compound & symmetry & system & method & remark & result \\
\hline
orthorhombic Ti$_{2}$MoSi$_{6}$ & C222, orthorhombic & - & DFT (PBEsol) & - & λ 0.203; conduction-electron mean free path at 300 K 15.23 nm \\
orthorhombic Ta$_{3}$Mo$_{5}$ & Amm2, orthorhombic & - & r2SCAN meta-GGA & - & λ 0.273; conduction-electron mean free path at 300 K 15.30 nm \\
Sc2PdCuAl4 & Amm2 & on the lattice of Y2PdCuAl4 & DFT (PBEsol) & - & λ 0.240; conduction-electron mean free path at 300 K 8.634 nm \\
PtNiAl2 & Cm & - & r2SCAN meta-GGA & - & λ 0.242; conduction-electron mean free path at 300 K 19.24 nm \\
rhombohedral Zr$_{2}$AgAl$_{3}$ & R-3m, rhombohedral & - & r2SCAN meta-GGA & doubtful: two programs disagree under PBEsol & λ 0.261 \\
Ru3Cu2Al5 & P2/m & - & r2SCAN meta-GGA & - & λ 0.175; conduction-electron mean free path at 300 K 21.78 nm \\
orthorhombic Ta$_{2}$HfW$_{5}$ & Pmm2, orthorhombic & - & r2SCAN meta-GGA & - & λ 0.955; conduction-electron mean free path at 300 K 2.126 nm \\
CuRh3Al4 & Pmmm & - & r2SCAN meta-GGA & - & λ 0.355; conduction-electron mean free path at 300 K 15.32 nm \\
orthorhombic Sc$_{4}$NS$_{3}$ & Cmmm, orthorhombic & at the lattice parameters of Sc$_{4}$BS$_{3}$ & r2SCAN meta-GGA & - & λ 0.414; conduction-electron mean free path at 300 K 4.348 nm \\
orthorhombic Ru$_{3}$Ir & Pmm2, orthorhombic & at the lattice parameters of Ru$_{3}$Ni & DFT (PBEsol) & - & λ 0.356; conduction-electron mean free path at 300 K 10.31 nm \\
orthorhombic VW$_{2}$C$_{2}$N & Amm2, orthorhombic & at the lattice parameters of NbW$_{2}$C$_{2}$N & r2SCAN meta-GGA & doubtful & λ 0.089; conduction-electron mean free path at 300 K 24.91 nm \\
orthorhombic As4 Mo1 Ta2 W1 & Amm2, orthorhombic & - & r2SCAN meta-GGA & - & λ 0.225; conduction-electron mean free path at 300 K 9.141 nm \\